Computed values

formula & space group & case & functional & computed smallest direct gap [eV] & observed \\
\hline
InGaAl2P4 & Amm2 & -0.5% equibiaxial strain in (001) & TASK & 2.305 & - \\
germanium diselenide (GeSe2) & C222_1 & - & HSE06 & 2.179 & GeSe2 (P21/c): band gap = 2.5 eV (crystalline) \\
dipotassium oxide (K2O) & P4_2/mnm & - & ωB97X & 6.207 & - \\
MgZnSi2P4 & I-4 & fixed CdZnSi2P4 cell & DD-r2SCANH+SOC & 2.224 & - \\
Mg2In3GaO8 & R-3m & - & EV93 & 2.571 & - \\
NaBaAs & F-43m & - & HSE06 & 2.179 & - \\
NaMg4Sb3 & R-3m & - & evGW0@r2SCAN & 1.809 & - \\
Lu2BiSbO8 & C2 & - & HSE06 & 2.650 & - \\
KCoTe2 & R3m & - & r2SCAN+rVV10 & 0.982 & - \\
CdBeSeTe & Pmm2 & - & TASK & 2.283 & - \\
Ti2Pd2GeSi & R3m & - & HSE06 & 1.661 & - \\
Y2Ga2AlN5 & R-3m & - & GW (G0W0 from r2SCAN) & 2.318 & - \\